Calculated properties

| Formula | System | Theory | Remark | Infrared band strength per cell for out-of-plane polarisation [km/mol] |
|---|---|---|---|---|
| bare Si(100), with buckled dimers (p(2×2)) | band of the rock of CH3 bonded to C (mixed with the rock of CH3 bonded to N; rock of CH2 bonded to C and N; the higher in wavenumber of 2 such; one mode per cell) at the reacting site after the step Hf(NEtMe)4 → Hf(NEtMe)3* + NEtMe*, 1.2 nm² cell | r²SCAN+rVV10 | not checked against measurements; the product may have lower forms | 1.8 |